DFT results

## α-cristobalite SiO2(101) with 4.9 single silanols per nm², band of the O-H stretch of weakly hydrogen-bonded OH bonded to Si (the higher in wavenumber of 2 such; 2 modes per cell) at the reacting site before the step O-HfCl3* + glycol → O-HfCl2(OCH2CH2OH)* + HCl (earlier: HfCl4 binds at O-H and loses Cl as HCl), 1.6 nm² cell
rev-vdW-DF2 results
average bond length for the stretching mode: 0.974 angstrom